DFT results

Within r²SCAN, interstitial sodium atom at a 90° Shockley partial dislocation in germanium (Ge) [#227] (Burgers vector 1/6⟨112⟩, line along ⟨110⟩, glide plane (111), core structure: glide set, with the double-period reconstruction, one defect per 16.1 Å of line) is found to have a distance from Na to its nearest atom (in the bulk, charge +1) of 2.61 Å and a Löwdin charge of Na (in the bulk, charge +1) of 0.76 e.